Computed values

Q: What does r2SCAN give for hexagonal Mn$_{2}$ZnC (P6$_{3}$/mmc, #194)?
A: The mass density is 6.80 g/cm³, the energy relative to competing phases is 20 meV atom⁻¹, the cohesive energy E$_{c}$ is 3.97 eV atom⁻¹ and the density of states at the Fermi level is 0.35 per eV per atom.

Q: What does r2SCAN give for the (100) tetragonal CsZr$_{2}$N$_{3}$ surface (I4/mmm, #139)?
A: The surface energy γ is 0.98 J m-2.

Q: What does r2SCAN+rVV10 give for Ba4AgSc2O7Br2 (I4mm)?
A: The mass density is 5.75 g/cm³, the energy relative to competing phases is 18 meV atom⁻¹, the cohesive energy E$_{c}$ is 5.60 eV atom⁻¹ and the density of states at the Fermi level is 0.04 per eV per atom.

Q: What does r2SCAN give for trigonal LaY$_{2}$Ag$_{3}$F$_{12}$ (P3, #143)?
A: The E$_{ST}$(h⁺) is 1.69 eV and the STH level depth is 3.43 eV.

Q: What does PBEsol give for Y$_{2}$Si$_{3}$O$_{3}$N$_{4}$ melilite?
A: The formation energy is -2.19 eV atom⁻¹.

Q: What does PBEsol give for rhombohedral BaZrP$_{2}$ (R$\bar{3}$m, #166)?
A: The mass density is 5.06 g/cm³, the energy relative to competing phases is 75 meV atom⁻¹ and the density of states at the Fermi level is 0.19 per eV per atom.

Task: estimate the r2SCAN+rVV10 result for Ni2V2O7 (P-3).
Answer: formation energy -2.00 eV atom⁻¹

Task: estimate the r2SCAN+rVV10 result for trigonal NbTeSe (P$\bar{3}$m1, #164).
Answer: compression modulus 39 GPa

Task: estimate the r2SCAN result for tetragonal NbZn$_{2}$Al (P4/mmm, #123).
Answer: mass density 6.92 g/cm³, energy relative to competing phases -27 meV atom⁻¹, cohesive energy E$_{c}$ 3.57 eV atom⁻¹ and density of states at the Fermi level 0.21 per eV per atom

Q: What does HSEsol give for cubic LaTh$_{3}$CN$_{3}$ (Pm$\bar{3}$m, #221)?
A: The magnetic moment is 0.00 μB/atom.

Task: estimate the r2SCAN result for the (131) surface of Sc6GeTe5 (C2/m).
Answer: work function Φ 3.43 eV

Q: What does r2SCAN give for tetragonal NiPd$_{3}$ (I4/mmm, #139)?
A: The maximum on-site magnetic moment is 1.11 μB, the spontaneous magnetization is 0.40 T, the magnitude of the spin polarization at the Fermi level is 75 % and the FM stabilisation energy against the most favourable competing order is 35 meV per magnetic atom.